DFT results

| Formula | Space group | Case | Method | Remark | Vertical emission energy for radiative electron capture at charge state +3 [eV] | Vertical photoionisation energy for electron release from charge state +2 [eV] |
|---|---|---|---|---|---|---|
| monoclinic HfO2 | P2_1/c | Hf(i) defect, total spin moment of 1 μB in the +3 charge state and 0 μB in the +2 charge state | DD-r²SCAN | such values missed their lab check | 1.27 | 2.96 |